First-principles data

| compound | space group | case | experiment | theory | remark | result |
|---|---|---|---|---|---|---|
| (20-1) Ge2SiAs3 surface | C2/m | - | - | r2SCAN+D4 | - | surface energy per unit area 0.13 J/m² |
| CdZnTe2 | I-42d | - | - | G0W0 with spin-orbit coupling | - | calculated band gap 1.83 eV |
| monoclinic nickel(II) tungstate | - | - | - | HSE06, on the structure from r2SCAN+U, of the electrons alone, at long wavelengths | - | HSE06 refractive index 2.223; Δn (HSE06) 0.129 |
| MgP2 | Pna21 | - | - | r2SCAN | - | phonon thermal conductivity κ_ph in the direction where it is highest, from the Boltzmann equation with r2SCAN at room temperature 14.94 W/(m·K) |
| Mg3ZnTe4 | I-42m | temperature: 300 | - | Boltzmann equation in r2SCAN+rVV10 | - | average κ_lat (r2SCAN+vdW, 300 K) 10.94 W/(m·K); smallest principal value of the lattice thermal conductivity tensor at room temperature from the Boltzmann transport equation with r²SCAN 10.80 W/(m·K); max/min LTC anisotropy at room temperature (DFT-r2SCAN + BTE) 1.02; average relative linewidth ⟨Γ/ω⟩ at room temperature from the r2SCAN phonon Boltzmann equation 0.90 %; wave-like tunneling fraction of the lattice thermal conductivity at room temperature from the Boltzmann transport equation with r2SCAN 1.00 % |
| Ti3CuO | Cmcm | - | - | phonons alone in r2SCAN, at 300 K | - | electron mean free path λ at room temperature (r2SCAN, with any SOC correction) 2.0 nm; intrinsic (phonon-limited) resistivity ρ at room temperature 88.69 uOhm cm |
| Ti3Pd2 | P4/mmm | - | - | r2SCAN | the magnetic order is undecided | magnetization M 0.10 μB/atom |
| NbAu3 | P4/mmm | - | - | r2SCAN+rVV10 | - | ħω_p,a 7.16 eV; plasma frequency along the b axis 7.16 eV; ω_p,c 4.61 eV; ω_p (maximum over directions) 7.16 eV |
| wurtzite cadmium sulphide | P63mc | temperature: 300 | thermal conductivity = 20 W/(m K) (300 K, approximate) | Boltzmann equation in PBEsol | - | directionally averaged lattice thermal conductivity κ_l at room temperature from the phonon BTE with PBEsol force constants 12.66 W/(m·K); smallest eigenvalue of κ_lat (PBEsol, phonon BTE, T = 300 K) 12.27 W/(m·K); ratio of κ_ph in the most conductive direction to that in the least conductive (300 K, Boltzmann equation, PBEsol) 1.09; mean relative phonon linewidth at room temperature (BTE, PBEsol) 0.78 %; fraction of lattice thermal conductivity due to wave-like tunneling at room temperature from the Boltzmann transport equation with PBEsol 0.34 % |
| Ba2OTe | P4/nmm | - | - | r2SCAN+rVV10 | - | bulk modulus 41 GPa |
| ScRu2B3 | Cmcm | - | - | r2SCAN, with independent particles | - | film extinction coefficient at 193 nm 1.99; index of refraction of the film at 193 nm 1.91; thickness for OD 3 at 193 nm 53 nm |
| AgV3O8 | P21/m | - | - | G0W0@r2SCAN, with spin-orbit coupling where it matters, averaged at 300 K, over all directions | - | average effective mass of holes in one-shot GW 7.59 mₑ |
| (10-14) In3Te surface | R-3m | - | - | r2SCAN+rVV10 | - | surface energy per unit area 0.40 J/m² |
| YInS3 | Pnma | - | - | r2SCAN | - | modulus of rigidity 21 GPa; elastic modulus 58 GPa |
| InGeSe | R-3m | - | - | vdW-DF3-opt2 | - | D_calc 5.33 g/cm^3; E_compound − E_competing phases 9 meV/atom; N(E_F) 0.00 per eV per atom |
| (101) orthorhombic tungsten phosphide surface | - | - | - | PBEsol | - | surface energy per unit area 1.78 J/m² |
| (0001) Zr2Ir3In2 surface | R-3m | - | - | r2SCAN | - | work function φ 4.38 eV |
| TaVO4 | I41md | - | - | r2SCAN+U | - | formation energy per atom -2.96 eV per atom |
| Y3Mg2Pd3 | P63/mcm | - | - | r2SCAN | - | magnetization M 0.00 μB/atom |
| TaO(PO4) | Pnma | - | - | r2SCAN | - | bulk modulus 162 GPa |
| K2Mg2O3 | P21/c | - | - | HSE06 | - | calculated smallest direct band-gap energy E_g,dir 4.63 eV |
| Ag2GaAlSe2S2 | C2 | - | - | r2SCAN | - | phonon thermal conductivity κ_ph in the direction where it is highest, from the Boltzmann equation with r2SCAN at room temperature 0.73 W/(m·K) |
| geikielite (MgTiO3) | R-3 | - | thermal conductivity = 7.53 W/(m K) (commercial dielectric ceramic grade) | Boltzmann equation in r2SCAN+U | - | proportion of κ_lat due to intermode phonon tunnelling at room temperature (Boltzmann transport, r²SCAN+U) 4.45 %; ratio of maximum to minimum directional lattice thermal conductivity at room temperature from the Boltzmann transport equation with r2SCAN+U 1.08; lowest directional κ_L at room temperature (r2SCAN+U, phonon BTE) 11.65 W/(m·K); mean relative phonon linewidth at room temperature (BTE, r2SCAN+U) 1.70 %; average lattice thermal conductivity at room temperature (r2SCAN+U) 12.2 W/(m·K) |
| Sn5Te6 | C2/m | temperature: 300 | - | Boltzmann equation in PET-MAD, on a structure that the potential relaxed and DFT didn't | without scattering by electrons; metallic, and in good metals electrons carry most of the heat; the lattice part leaves out scattering by electrons, so may be too high | direction-averaged lattice thermal conductivity at room temperature from the phonon BTE with a machine-learning interatomic potential 1.20 W/(m·K); maximum directional lattice thermal conductivity κ_lat at room temperature (BTE with MLIP force constants) 1.55 W/(m·K); lattice contribution to the thermal conductivity at room temperature, minimized over direction (Boltzmann equation, ML interatomic potential) 0.97 W/(m·K); lattice thermal conductivity anisotropy ratio κ_max/κ_min at room temperature (BTE, machine-learned potential) 1.60; MLIP-BTE average κ_lat at room temperature with no isotope scattering 1.21 W/(m·K); κ_lat (a axis, 300 K, MLIP-BTE) 1.29 W/(m·K) |